Simulation summary

bare Ir(111), band of the antisymmetric deformation of CH3 bonded to Pt (6 modes per cell) at the reacting site after the step Pt(MeCp)Me3 → C9H15Pt* + H* (Pt(MeCp)Me3 dissociates at a C-H bond of the ring's methyl), 1.0 nm² cell / r2SCAN+rVV10 (remark: such values missed their lab check in r2SCAN+rVV10; the product may have lower forms) / harmonic wave number of the lowest-energy mode in the band 1431 cm^-1 / maximum harmonic wavenumber among the band's modes 1458 cm^-1
amorphous HfO2 with 6.7 OH per nm², band of the O-H stretch of OH bonded to two Hf (2 modes per cell) at the reacting site after the step O-H* + O-HfCl3* → (O)2HfCl2* + HCl (earlier: HfCl4 binds at O-H and loses Cl as HCl), 1.2 nm² cell / r2SCAN+rVV10 (remark: such values missed their lab check in r2SCAN+rVV10; one small patch, and a learned potential made the glass; the product may have lower forms) / harmonic wave number of the lowest-energy mode in the band 3774 cm^-1 / maximum harmonic wavenumber among the band's modes 3793 cm^-1
bare Ru(0001) surface, band of the antisymmetric deformation of CH3 bonded to Ru and Si (the lower in wavenumber of 2 such; 2 modes per cell) at the reacting site before the step SiMe3* → SiMe2* + Me* (earlier: SiMe3(NMe2) dissociates at its bond to NMe2), cell area 1.0 nm² / r2SCAN+rVV10 (remark: such values missed their lab check in r2SCAN+rVV10) / harmonic wave number of the lowest-energy mode in the band 1315 cm^-1 / maximum harmonic wavenumber among the band's modes 1331 cm^-1
p(2×2) asymmetric-dimer phase of bare Si(100), band of the C-H stretch of CH bonded to two C and Hf (5 modes per cell) at the reacting site after the step HfCp(NMe2)3 → Hf(C5H5)(NMe2)2* + NMe2*, cell area 1.2 nm² / r2SCAN+rVV10 (remark: the product may have lower forms) / harmonic wave number of the lowest-energy mode in the band 3148 cm^-1 / maximum harmonic wavenumber among the band's modes 3225 cm^-1
(110) face of GaAs whose topmost Ga atoms each carry one OH and whose topmost As atoms each carry one H, band of the Ga-O stretch of OH bonded to Ga (3 modes per cell) at the reacting site after the step O-H* + SiMe3(NMe2) → O-SiMe3* + HNMe2, cell area 1.4 nm² / r2SCAN+rVV10 (remark: the product may have lower forms) / harmonic wave number of the lowest-energy mode in the band 610 cm^-1 / maximum harmonic wavenumber among the band's modes 631 cm^-1
hydroxylated α-cristobalite SiO2(101) (single silanols, 4.9 OH/nm²), band of the antisymmetric C-H stretch of CH2 bonded to two C (mixed with the C-H stretch of CH bonded to two C and Ir; 3 modes per cell) at the reacting site after the step O-H* + Ir(EtCp)(cod) → O-Ir(cod)* + EtCpH (cod = 1,5-cyclooctadiene), cell area 1.6 nm² / r2SCAN+rVV10 (remark: such values missed their lab check in r2SCAN+rVV10; the product may have lower forms) / harmonic wave number of the lowest-energy mode in the band 3043 cm^-1 / maximum harmonic wavenumber among the band's modes 3076 cm^-1 / harmonic wavenumber ν̃ probed by a surface-normal electric field 3066 cm^-1 / harmonic wavenumber for an electric field parallel to the surface 3075 cm^-1
AlN(0001), with OH on three in four of the top Al atoms and H2O on the rest, band of the Al-O stretch of OH bonded to Al (mixed with the bend of OH bonded to Al; motion of the slab's own bonds; the higher in wavenumber of 2 such; 2 modes per cell), 1.0 nm² cell / r2SCAN+rVV10 (remark: the slab has an unscreened polarization field; noisy force constants) / harmonic wave number of the lowest-energy mode in the band 788 cm^-1 / maximum harmonic wavenumber among the band's modes 806 cm^-1 / harmonic wavenumber ν̃ probed by a surface-normal electric field 791 cm^-1 / harmonic wavenumber for an electric field parallel to the surface 801 cm^-1
bare Ge(100), with buckled dimers (p(2×2)), band of the rock of CH3 bonded to Si (mixed with the antisymmetric Si-C stretch of CH3 bonded to Si; the 2nd highest in wavenumber of 3 such; 2 modes per cell) at the reacting site after the step SiMe3(NMe2) → SiMe3* + NMe2*, 1.3 nm² cell / r2SCAN+rVV10 (remark: the product may have lower forms) / harmonic wave number of the lowest-energy mode in the band 744 cm^-1 / maximum harmonic wavenumber among the band's modes 752 cm^-1
bare Mo(110) surface, band of the rock of NH2 bonded to two Mo (mixed with the twist of NH2 bonded to two Mo; 2 modes per cell) at the reacting site after the step N2H4 → NH2* + NH2* (N2H4 dissociates at its N-N bond), cell area 1.1 nm² / r2SCAN+rVV10 (remark: such values missed their lab check in r2SCAN+rVV10; the product may have lower forms) / harmonic wave number of the lowest-energy mode in the band 607 cm^-1 / maximum harmonic wavenumber among the band's modes 629 cm^-1
clean (-111) facet of m-ZrO2, band of the antisymmetric Si-C stretch of CH3 bonded to Si (mixed with the rock of CH3 bonded to Si; 2 modes per cell) at the reacting site after the step SiMe3(NMe2) → SiMe3* + NMe2*, cell area 1.3 nm² / r2SCAN+rVV10 (remark: such values missed their lab check in r2SCAN+rVV10; the product may have lower forms) / harmonic wave number of the lowest-energy mode in the band 679 cm^-1 / maximum harmonic wavenumber among the band's modes 685 cm^-1
β-Si3N4(0001) with NH2 and NH coverages of 6.0 and 6.0 nm⁻², band of the rock of NH2 bonded to Si (mixed with the antisymmetric Si-N stretch of NH bonded to two Si; 3 modes per cell) at the reacting site before the step N-H* + Hf(OMe)4 → N-Hf(OMe)3* + MeOH, cell area 1.5 nm² / r2SCAN+rVV10 (remark: such values missed their lab check in r2SCAN+rVV10; less sure, as it couples to atoms that were held) / harmonic wave number of the lowest-energy mode in the band 871 cm^-1 / maximum harmonic wavenumber among the band's modes 899 cm^-1 / harmonic wavenumber ν̃ probed by a surface-normal electric field 895 cm^-1 / harmonic wavenumber for an electric field parallel to the surface 890 cm^-1
4H-SiC(0001) with one Si–OH bond at every outermost Si atom, band of the Si-O stretch of OH bonded to Si (mixed with the rock of CH3 bonded to Si; 2 modes per cell) at the reacting site after the step O-H* + SiMe3(NMe2) → O-SiMe3* + HNMe2, cell area 1.0 nm² / r2SCAN+rVV10 (remark: an idealized termination; the product may have lower forms) / harmonic wave number of the lowest-energy mode in the band 861 cm^-1 / maximum harmonic wavenumber among the band's modes 879 cm^-1 / harmonic wavenumber ν̃ probed by a surface-normal electric field 878 cm^-1 / harmonic wavenumber for an electric field parallel to the surface 864 cm^-1
hydroxylated α-Al2O3(0001) with a bridging OH density of 15.3 nm⁻², band of the bend of CH bonded to two C and Ru (mixed with the skeletal bend at CH bonded to two C and Ru; the 5th highest in wavenumber of 7 such; 3 modes per cell) at the reacting site after the step Ru(chd)(CO)3 → Ru(chd)(CO)2* + CO (chd = 1,3-cyclohexadiene), cell area 1.4 nm² / r2SCAN+rVV10 (remark: such values missed their lab check in r2SCAN+rVV10; the product may have lower forms) / harmonic wave number of the lowest-energy mode in the band 989 cm^-1 / maximum harmonic wavenumber among the band's modes 1040 cm^-1
bare Al(111) surface, band of the symmetric C-H stretch of CH3 bonded to N (2 modes per cell) at the reacting site after the step SiMe3* → SiMe2* + Me* (earlier: SiMe3(NMe2) dissociates at its bond to NMe2), cell area 1.1 nm² / r2SCAN+rVV10 (remark: such values missed their lab check in r2SCAN+rVV10; the product may have lower forms) / harmonic wave number of the lowest-energy mode in the band 2969 cm^-1 / maximum harmonic wavenumber among the band's modes 2973 cm^-1
bare Rh(111) surface, band of the bend of CH bonded to two C and Rh (mixed with the bend of CH bonded to two C and Ru; the 6th highest in wavenumber of 6 such; 4 modes per cell) at the reacting site after the step RuCp2 → Ru(C5H5)* + C5H5*, cell area 1.0 nm² / r2SCAN+rVV10 (remark: such values missed their lab check in r2SCAN+rVV10; the product may have lower forms) / harmonic wave number of the lowest-energy mode in the band 751 cm^-1 / maximum harmonic wavenumber among the band's modes 791 cm^-1